We ran harmonic transition-state theory on r2SCAN+rVV10//rev-vdW-DF2 on the reaction AlHBr₂(a) → AlHBr(a) + Br(a) on Al-terminated γ-TiAl(110) (remark: the same calculation in rev-vdW-DF2 missed its lab check on barriers; the slab's lower magnetic state isn't used) and found that its log10(k_f/s⁻¹) at 200 °C is 8.5, its log10(k_f/s⁻¹) at 300 °C is 9.2, its log10(k_f/s⁻¹) at 400 °C is 9.7, its log10(k_rev/s⁻¹) at 300 °C, per site at unit coverages is 11.6 and its common logarithm of the reaction probability per molecule striking the surface from the gas at 300 °C is 0.0.

When an isolated pair of neutral As and Tc atoms (lowest electronic state found, classical scattering by the repulsive part of the potential, by centre-of-mass energy) is calculated with scalar-relativistic MP2 (remark: not checked against measurements; less sure, as one determinant describes the pair poorly), the diffusion cross section at 100 eV is 4.41 Å², the diffusion cross section at 300 eV is 2.80 Å², the diffusion cross section at 1000 eV is 1.50 Å² and the diffusion cross section at 3000 eV is 0.810 Å².

When a free-standing 0.57 nm diameter [010] nanowire of platinum silicide in Pnma (longitudinal transport at 300 K, one 6-atom Pt₃Si₃ unit per period) is calculated with RPBE on rescaled r2SCAN geometries (remark: not checked against measurements; run without spin, though it may be magnetic), the G_ball (ΔE_F = -0.2 eV) is 3.28 G₀, the G_ball (ΔE_F = -0.1 eV) is 3.07 G₀, the G_ball (ΔE_F = +0.1 eV) is 2.18 G₀ and the G_ball (ΔE_F = +0.2 eV) is 1.56 G₀.

When *SiFI3 → *SiFI2 + *I on t-WSi2(112) (tetragonal phase, Si-terminated) is calculated with RPBE//rev-vdW-DF2 (remark: not checked against measurements; the surface itself rearranges), the Δ_rE for separately adsorbed species is -1.56 eV.

When the reaction cyclo[CH(SiCl2)CHCHCHCH]* → cyclo[CH(SiCl)CHCHCHCH]* + Cl* on Ni/Si-terminated NiSi(111) is calculated with optB88-vdW//rev-vdW-DF2 (remark: not checked against measurements), the Δ_rE for separately adsorbed species is -0.27 eV.

We ran GGA-PBEsol on randomly placed Si atoms on V sites in vanadium disilicide in P6₂22 (V-site fraction 10%, overall site fraction 3.2/100) and found that its density is 4.62 g/cm3 and its ΔV/V_0 vs. the defect-free crystal with equal site count (uncertainty ≥ 0.5 percentage points) is 0.9 %.

When the reaction Ga-O + H2 → Ga-H + H-O of one molecule with one Ga-O bond in a-InGaZnO₄ (at one 2.11 Å bond picked as typical, with the attacked Ga bonded to 5 O, and the leaving O to 1 Zn, 2 In and 1 Ga at angles of 98°, 110° and 139° to the bond, at the transition state) is calculated with r2SCAN+rVV10 (remark: a learned potential made the glass; other bonds change too; reducing the cations instead may be far more favourable), the Bader atomic charge Q of the attacked gallium centre is 1.90 e, the Bader charge on the leaving O atom is -1.24 e, the net Bader charge on the reacting molecule's attacking H is -0.09 e and the QTAIM charge of the transferred H atom is 0.06 e.

When a Hf atom (bonded to 6 O at 2.00 to 2.24 Å; 5.7 Å into the amorphous HfO2 from the interface) in a stack of amorphous HfO2 on amorphous In2O3 is calculated with r2SCAN ΔSCF on HSE06 geometries (remark: atoms' shifts narrowly missed their lab check; one small model of the interface; the frozen core made Hf's shifts 21% too large in test molecules), the ΔE_B(Hf 4f) referenced to the average line position inside the a-HfO₂ layer is 0.13 eV.

When the Va_Al defect in AlZr in Cmcm is calculated with RPBE + transition-state theory with r2SCAN vibrations (remark: the same calculation in r2SCAN missed its lab check on diffusion in compounds; a lower path may exist), the log10 of the defect diffusion coefficient along the b axis in cm²/s at 300 °C is -38.6.

We ran HISS on fluorine incorporated in place of oxygen in an amorphous In-Zn-O network (In-to-Zn ratio of 2 to 1) (In–O bond distances of 2.04, 2.05 and 2.11 Å at this oxygen site before the defect is introduced) (remark: a learned potential made the glass; not checked against measurements; one site in one model; the ion has left its site, so it's more like an interstitial near a neutral vacancy) and found that its (+/−) charge transition level below the CBM is -0.81 eV.

We ran RPBE//r2SCAN+rVV10 on an inhibitor layer of tris(dimethylamino)(methyl)silane (bound by SiMe(NMe2)3 → SiC5H15N2* + C2H6N*) on bare W(110) (1.48 nm² cell) (remark: r2SCAN+rVV10 missed its lab check on layers' densities and losses) and found that its saturation coverage θ_sat (filled until no sites remain or further molecules gain over 1.7 eV less than the first) is 0.7 molecules per nm².

When the reaction GeH4(g) + Cl* → GeH3* + HCl(g) (exchange with a surface group; the two bonds swap partners) at a surface Si atom on Cl-Si(111) surface (calculated in a cell of 1.15 square nanometers) is calculated with transition-state theory on rev-vdW-DF2//r2SCAN+rVV10 (remark: not checked against measurements), the log10 of the pseudo-first-order rate constant (s⁻¹) for reaction of a free site with the gas at 1 Torr and 400 °C is -18.6, the log10 of the pseudo-first-order rate constant (s⁻¹) for reaction of a free site with the gas at 1 Torr and 600 °C is -13.6, the log10 of the pseudo-first-order rate constant (s⁻¹) for reaction of a free site with the gas at 1 Torr and 800 °C is -10.4 and the log10 of the pseudo-first-order rate constant (s⁻¹) for reaction of a free site with the gas at 1 Torr and 1000 °C is -8.1.

When an O atom (neighbours Ga at 1.90 Å (which has 5 O), Ga at 2.01 Å (5 O), In at 2.17 Å (6 O), Ga at 2.19 Å (5 O); 2.4 Å from the defect) at an O vacancy (charge +2; the missing O was bonded to 1 In and 2 Ga; nearest metals In at 2.1 Å, Ga at 2.3 Å, Ga at 2.5 Å, Ga at 2.6 Å and Ga at 3.5 Å) in amorphous In-Ga-Zn oxide (In:Ga:Zn = 2:3:1) is calculated with LAK ΔSCF on r2SCAN geometries (remark: not checked against measurements; a learned potential made the glass; without the cell's charged background, about 0.2 eV higher per unit of positive charge), the oxygen 1s core-level binding energy minus its mean value in the film without defects is 0.02 eV.

We ran PBEsol ΔSCF on HSE06 geometries on a Hf atom (bonded to 7 O at 2.07 to 2.23 Å; 3.7 Å into the amorphous HfO2 from the interface) in a stack of HfO₂ on InAs(001) with In termination (remark: atoms' shifts narrowly missed their lab check; one small model of the interface; the frozen core made Hf's shifts 21% too large in test molecules) and found that its ΔE_B(Hf 4f) referenced to the average line position inside the a-HfO₂ layer is 0.38 eV, its initial-state ΔBE(Hf 4f) vs. mean line in the a-HfO₂ interior is 0.48 eV and its final-state contribution to the Hf 4f core-level shift relative to the mean line inside the amorphous HfO₂ is -0.10 eV.

We ran transition-state theory on HSE06-D3(BJ)//r2SCAN+rVV10 on the reaction [C2H3O2]* + Ru(cymene)(chd) → [C2H3O2]Ru(cymene)* + chd (Ru(cymene)(chd) = (1,3-cyclohexadiene)(p-cymene)ruthenium) at a full inhibitor layer of acetic acid (bound by AcOH + OH* → C2H3O2* + H2O; 0.7 per nm²) on methylated amorphous SiO2 (a model of SiOCH), with 2.8 Si-CH3 and 1.4 OH per nm² (1.45 nm² cell, gas at 10 Pa) (remark: not checked against measurements; from a constrained structure, not a true saddle; one patch of a glass that a learned potential made; the constraint may raise the top; the slab may have a lower form; the true top may be higher; with estimated vibrations) and found that its base-10 logarithm of the unimolecular rate constant from the adsorbed state in s⁻¹ at 250 °C is -20.7.

We ran HSE on an extra Cl atom at the dangling bond of a Si atom bound to three C atoms near the interface of SiO₂ on the (0001) and (000-1) faces of 4H-SiC (0.8 Å deep in 4H-SiC, interface 1, Si-face (0001) 4H-SiC/SiO₂) (remark: one site in one model; the site was built around H, so may be tight; a lower structure may be missing; not checked against measurements) and found that its ΔE_rxn of passivation by atom exchange with molecular Cl₂ (< 0 if exothermic, mid-gap Fermi level in 4H-SiC) is -1.40 eV and its passivation reaction energy (negative if exothermic) from HCl, releasing 1/2 H2 (Fermi level at mid-gap of 4H-SiC) is -0.42 eV.

When hydrogen interstitial (H_i) in a-In-Ga-Zn-O with In:Ga:Zn = 4:1:1 (site-averaged, E_F at the CBM, relative to ½H₂) is calculated with r²SCAN (remark: a learned potential made the glass; not checked against measurements), the formation energy of the defect in the +1 charge state is -1.11 eV and the energy of formation at charge -1, taking only the hydride form for charge -1 is 1.44 eV.

When tetrakis(ethylmethylamido)hafnium adsorbed on a full inhibitor layer of acetylacetone (enol) (bound by Hacac + NH2* → C5H7O2* + NH3; 3.4 per nm²), less one molecule per cell, on non-crystalline Si₃N₄ with 4.3 surface NH₂ and 4.3 surface NH per square nanometer (surface cell area 1.16 nm², p = 10 Pa) is calculated with transition-state theory on optB88-vdW//r2SCAN+rVV10 (remark: not checked against measurements; crowded by its periodic images; one patch of a glass that a learned potential made; the slab has a lower form; with estimated vibrations), the lg θ_eq for molecular adsorption at 250 °C, with no reactions considered is -4.6.

We ran RPBE//rev-vdW-DF2 on HN(CH₃)₂ adsorbed on the Mo(321) surface (remark: the same calculation in rev-vdW-DF2 missed its lab check on binding energies) and found that its harmonic Gibbs free energy of adsorption at 10 Pa and 200 °C is 0.55 eV, its harmonic Gibbs free energy of adsorption at 10 Pa and 300 °C is 0.79 eV and its harmonic Gibbs free energy of adsorption at 10 Pa and 400 °C is 1.03 eV.

When an In atom (neighbours O at 2.04, 2.09, 2.20, 2.21 and 2.27 Å; nearest metal Ga at 3.01 Å; 4.7 Å from the defect) at interstitial H (charge 0; as H on metal; nearest metals Zn at 1.7 Å, Ga at 2.5 Å, In at 2.8 Å, Ga at 2.9 Å and In at 2.9 Å) in amorphous In-Ga-Zn-O (In:Ga:Zn = 3:2:1) is calculated with r²SCAN (remark: a learned potential made the glass; this method's Ga and In couplings were 30 to 70% too small in two measured radicals; the isotropic part lacks core polarization; this form is never the stable one in HSE06), the ¹¹⁵In hyperfine tensor average (A_xx + A_yy + A_zz)/3 is 37.5 MHz, the smallest-magnitude principal value of the ¹¹⁵In hyperfine tensor is 35.4 MHz, the ¹¹⁵In hyperfine coupling tensor principal component (intermediate in magnitude) is 35.4 MHz and the largest-magnitude eigenvalue of the In-115 hyperfine matrix is 41.7 MHz.

When the Ge_Ga–Va_Ga complex in wurtzite gallium nitride in P6₃mc (charge -1, spin 1/2, about Cs symmetry, nucleus: Ga with 4 N at 1.92 to 1.98 Å, 1.92 Å from the atom with the most spin, mean of 2 alike) is calculated with PBEsol on HSE06 geometries, the ⁶⁹Ga nuclear quadrupole coupling eQV_zz/h is 15.6 MHz and the integrated spin magnetization in the atom's Voronoi volume is -0.003 electrons.

We ran LAK on r2SCAN geometries on a Zn atom (bonded to 4 O; 3.52 Å from the defect) at an O vacancy holding one H (charge -1; as H on metal; the missing O was bonded to 4 Zn; nearest metals Zn at 1.7 Å, Zn at 2.1 Å, Zn at 2.2 Å, Zn at 2.7 Å and Ga at 3.1 Å) in amorphous Ga-Zn oxide (Ga:Zn = 1:5) (remark: such values missed their lab check; a learned potential made the glass; it may ionize in a larger cell; metals trap two of the electrons, and in HSE06 such forms are almost never as stable as charge +1) and found that its ⁶⁷Zn quadrupolar coupling constant C_Q is 18.3 MHz.

When the gas-phase DEA reaction CHClI + e⁻ → CHI⁻ + Cl is calculated with ωB97M-V//ωB97X-D3(BJ) (remark: not checked against measurements), the minimum energy thermochemically required for the reaction at 0 K is 2.04 eV.

We ran ωB97X-D3(BJ) on gaseous SO2I2 (name: diiododioxosulfur) and found that its vibrational zero-point energy is 0.298 eV, its lowest harmonic vibrational wavenumber is 93 cm^-1 and its largest harmonic wavenumber is 1443 cm^-1.